Calculated properties

## rock salt-type Ga₀.₇₅Sc₀.₂₅N:Gd (16.7% of cations), zero stress, one Ga₂₈Sc₁₂Gd₈N₄₈ special quasirandom structure (SQS)
r²SCAN results
remark: the same calculation in r2SCAN+rVV10 missed its lab check
energy difference from the wurtzite phase, E − E_wurtzite: 345.7 meV per formula unit

## rock salt AlN with Sc on 50% of the cation sites, stress-free, one quasi-random Al24Sc24N48 cell
LDA results
remark: the same calculation in r2SCAN+rVV10 missed its lab check
energy difference from the wurtzite phase, E − E_wurtzite: -72.3 meV per formula unit

## sphalerite-type GaN with Zn and Si occupying 16.7% and 16.7% of the cation sublattice, respectively, zero stress, one Ga₃₂Zn₈Si₈N₄₈ special quasirandom structure (SQS)
HSE06 on r²SCAN+rVV10 geometries results
remark: not checked against measurements
energy difference from the wurtzite phase, E − E_wurtzite: -11.4 meV per formula unit

## layered hexagonal (held flat) GaN with Mg on 8.33% of the cation sites and Si on 8.33% of the cation sites, stress-free, one quasi-random Ga40Mg4Si4N48 cell
r²SCAN results
remark: not checked against measurements
energy difference from the wurtzite phase, E − E_wurtzite: 448.2 meV per formula unit

## Al₀.₈₃Sc₀.₁₇N with 16.7% cation-site Lu doping in the layered-hexagonal (h-BN-type) phase, layers held planar, zero stress, one Al₃₂Sc₈Lu₈N₄₈ special quasirandom structure (SQS)
r²SCAN+rVV10 results
remark: not checked against measurements
energy difference from the wurtzite phase, E − E_wurtzite: 126.0 meV per formula unit

## sphalerite-type GaN with Mg and Nb occupying 8.33% and 4.17% of the cation sublattice, respectively, zero stress, one Ga₄₂Mg₄Nb₂N₄₈ special quasirandom structure (SQS)
r²SCAN+rVV10 results
remark: not checked against measurements
energy difference from the wurtzite phase, E − E_wurtzite: 54.4 meV per formula unit

## layered hexagonal (held flat) Al0.75Sc0.25N with Mg on 4.17% of the cation sites and O on 4.17% of the anion sites, stress-free, one quasi-random Al34Sc12Mg2N46O2 cell
r²SCAN results
remark: not checked against measurements
energy difference from the wurtzite phase, E − E_wurtzite: 119.1 meV per formula unit

## cubic rocksalt (B1) GaN doped with hafnium on 12.5% of the cation sites, charge-balanced by vacancies on 4.17% of the cation sites, zero stress, one Ga₄₀Hf₆N₄₈ special quasirandom structure (SQS)
LDA results
remark: the same calculation in r2SCAN+rVV10 missed its lab check
energy difference from the wurtzite phase, E − E_wurtzite: 556.1 meV per formula unit

## layered hexagonal (held flat) GaN with Mg on 6.25% of the cation sites and compensating vacancies on 2.08% of the N sites, stress-free, one quasi-random Ga45Mg3N47 cell
r²SCAN+rVV10 results
remark: not checked against measurements
energy difference from the wurtzite phase, E − E_wurtzite: 419.6 meV per formula unit

## zinc blende ZnO with Mg on 50% of the cation sites, stress-free, one quasi-random Zn24Mg24O48 cell
HSE06 on r²SCAN+rVV10 geometries results
remark: not checked against measurements
energy difference from the wurtzite phase, E − E_wurtzite: 41.2 meV per formula unit

## rock salt ZnO with Cd on 25% of the cation sites, stress-free, one quasi-random Zn36Cd12O48 cell
HSE06 on r²SCAN+rVV10 geometries results
remark: the same calculation in r2SCAN+rVV10 missed its lab check
energy difference from the wurtzite phase, E − E_wurtzite: 234.0 meV per formula unit

## cubic rocksalt (B1) AlN with calcium and titanium substituting 25% and 25% of the cations, respectively, zero stress, one Al₂₄Ca₁₂Ti₁₂N₄₈ special quasirandom structure (SQS)
LDA results
remark: the same calculation in r2SCAN+rVV10 missed its lab check
energy difference from the wurtzite phase, E − E_wurtzite: 61.9 meV per formula unit

## zincblende Al₀.₇₅Sc₀.₂₅N with 33.3% Ga cation substitution, zero stress, one Al₂₀Ga₁₆Sc₁₂N₄₈ special quasirandom structure (SQS)
HSE06 on r²SCAN+rVV10 geometries results
remark: not checked against measurements
energy difference from the wurtzite phase, E − E_wurtzite: 82.1 meV per formula unit

## cubic rocksalt (B1) AlN with zinc and tungsten substituting 25% and 8.33% of the cations, respectively, zero stress, one Al₃₂Zn₁₂W₄N₄₈ special quasirandom structure (SQS)
LDA results
remark: the same calculation in r2SCAN+rVV10 missed its lab check
energy difference from the wurtzite phase, E − E_wurtzite: 216.9 meV per formula unit

## zincblende AlN with 16.7% Sb cation substitution, zero stress, one Al₄₀Sb₈N₄₈ special quasirandom structure (SQS)
r²SCAN+rVV10 results
remark: not checked against measurements
energy difference from the wurtzite phase, E − E_wurtzite: 11.8 meV per formula unit

## sphalerite-type Al₀.₆₇Sc₀.₃₃N with 2.08% Ca occupancy of the cation sites and 2.08% O occupancy of the anion sites, zero stress, one Al₃₁Sc₁₆CaN₄₇O special quasirandom structure (SQS)
LDA results
remark: not checked against measurements
energy difference from the wurtzite phase, E − E_wurtzite: 115.8 meV per formula unit